Task: estimate the r²SCAN result for a (100)-oriented surface of strontium lead germanide (Sr2PbGe2) (Cmmm, #65) (t_film = 4.0 Å) (remark: doubtful).
Answer: density of states within about 0.2 eV of the Fermi level 0.823 states/eV per atom

Task: estimate the sX-LDA result for a neutral Zr vacancy in a sheet of HfZrS4 (24-atom cell).
Answer: ionization energy 6.97 eV